Simulation summary

With PW91, we obtain for CuPt-ordered AlInP₂ (R3m) a conduction-band effective mass of 0.32 mₑ.